Q: What does DFT-r2SCAN give for TbNiGa₄ (space group Cmcm, no. 63)?
A: The interband ε2 (0.5 eV) is 76, the interband ε2 (0.75 eV) is 54, the interband ε2 (1 eV) is 38, the interband ε2 (1.25 eV) is 35, the interband ε2 (1.5 eV) is 32 and the interband ε2 (2 eV) is 27.

Task: estimate the DFT-r2SCAN result for Sc₃Mg₁₃ (space group Amm2, no. 38).
Answer: interband ε2 (3 eV) 9.6 and interband ε2 (5 eV) 2.4

Q: What does DFT-r2SCAN give for Ca₃Rh₂Pt₂Ge₄ (space group Immm, no. 71)?
A: The interband ε2 (0.5 eV) is 64, the interband ε2 (0.75 eV) is 37, the interband ε2 (1 eV) is 27, the interband ε2 (1.25 eV) is 28, the interband ε2 (1.5 eV) is 24 and the interband ε2 (2 eV) is 15.

Task: estimate the DFT-r2SCAN result for La₃NiC₄ (space group C2/m, no. 12).
Answer: interband ε2 (3 eV) 6.9 and interband ε2 (5 eV) 5.2